| formula | symmetry | method | remark | result |
|---|---|---|---|---|
| Sc4ZrN4 | I4/m | r2SCAN meta-GGA | - | shear modulus of elasticity 125 GPa; Young's modulus E 303 GPa; Poisson's ratio 0.21; ρ 4.67 g/cm³; inverse volume compressibility 177 GPa; universal anisotropy factor A_U 0.02 |
| Sr2Mg3Pd4 | Cmce | r2SCAN meta-GGA | - | bare conduction-electron plasma energy E_p 3.09 eV; smallest principal value of unscreened ħω_p 2.92 eV; lowest plasmon energy 7.24 eV; quasi-static Q_LSPR (−ε_1/ε_2) at 633 nm 0.70; solar-weighted absorptance of an optically thick sample 35 %; visible light transmittance of a 10 nm film 38 % |
| CaRu2P2 | I4/mmm | r2SCAN meta-GGA | - | shear modulus of elasticity 81.8 GPa; Young's modulus E 194 GPa; Poisson's ratio 0.19; ρ 6.24 g/cm³; inverse volume compressibility 83.1 GPa; universal anisotropy factor A_U 1.6 |
| Ag3CuRh2O6 | C2/m | HSE06 hybrid DFT | - | theoretical minimum direct band gap 1.20 eV |
| AgCuF3 | P2_1/c | r2SCAN+U | - | mean Bader basin volume V_Bader of Ag 17.8 Å³; mean Bader basin volume V_Bader of Cu 9.0 Å³; mean Bader basin volume V_Bader of F 12.1 Å³ |
| NbMoBr6Cl4 | P1 | r2SCAN+U+rVV10 | - | electron effective mass along a direction 5° from [1−10] 1.6 m₀; electron effective mass along a direction 3° from [110] 5.1 m₀ |
| Cs3CeEr3Se8 | R-3m | HSE06 hybrid DFT | 4f levels left out | theoretical minimum direct band gap 1.97 eV |
| Sc2MgIr3 | Cmmm | r2SCAN meta-GGA | - | plasma energy ħω_p 6.38 eV; √⟨v_F²⟩ 9.19 ×10⁵ m/s; ρ_0 × λ 11.5 ×10⁻¹⁶ Ω m²; lowest plasma frequency ω_p 6.27 eV; ω_p,max 6.49 eV; product of resistivity and electron mean free path along the most favourable axis 10.9 ×10⁻¹⁶ Ω m² |